First-principles data

compound	symmetry	method	result
Lu3GaN	Pm-3m	GGA-PBE	density 10.32 g/cm³; cohesive energy 5.04 eV/atom; states at Fermi level 0.36 per eV per atom
CoFeO3	R3c	r²SCAN	volume 9 Å³ per atom
FeThI5Br	P1	r2SCAN+U	calculated least direct gap 2.74 eV
Cu(OH)F	P21	r²SCAN	calculated band gap 1.3 eV